| compound | system | functional | remark | lower bound on the orders of magnitude by which uptake is faster on Ru(0001) than on Ta2O5 at 150 °C | upper bound on log10 of the uptake-rate ratio, Ru(0001) to Ta2O5, at 150 °C |
|---|---|---|---|---|---|
| pair of bare Ru(0001) and, as its reference, amorphous Ta2O5 with 4.7 OH/nm² | initial uptake of bis(ethylcyclopentadienyl)ruthenium with no inhibitor, at 10 Pa precursor | transition-state theory on r2SCAN+rVV10 (no better than guessing on published processes) | this method missed its lab check on sticking probabilities; first steps on ideal surfaces, not a film's selectivity; one patch of a glass that a learned potential made; the limits are for a further step that takes 1 s or no time; the slab has a lower form; this approach missed its lab check on selectivity; uptake on Ru(0001) may be too high | 0.0 | 10.2 |